First-principles data

Q: What does rev-vdW-DF2 give for the reaction MoOCl4* + SiH3* → MoOCl3* + SiH3Cl* on Mo(321) (remark: this method puts whole depositions too far uphill)?
A: The reaction energy relative to isolated adsorbed species, without coadsorbate interactions is 0.19 eV.